Calculated properties

compound  system  theory  remark  lower limit of log10 of the uptake rate on Cu(111) over that on HfO2 (350 °C)  upper limit of log10 of the uptake rate on Cu(111) over that on HfO2 (350 °C)
clean (111) surface of copper in comparison with amorphous HfO$_{2}$ bearing 6.7 OH per square nanometer  initial uptake of HfCl4 after the inhibitor iodoethane (100 Pa; a full layer wherever it stays), precursor gas at 10 Pa  transition-state theory on r2SCAN+rVV10 (no better than guessing on published processes)  this method missed its lab check on sticking probabilities; first steps on ideal surfaces, not a film's selectivity; one patch of a glass that a learned potential made; the limits are for a further step that takes 1 s or no time; this approach missed its lab check on selectivity; uptake on HfO2 may be too high  -6.3  0.8